Calculated properties

| formula | symmetry | method | near-Fermi-level density of states (DOS, window half-width ≈ 0.2 eV) [states/eV per atom] | mean magnitude of the group velocity on the Fermi surface [10⁵ m/s] |
|---|---|---|---|---|
| TaVRu2 | No. 123 | PBEsol | 0.960 | 3.525 |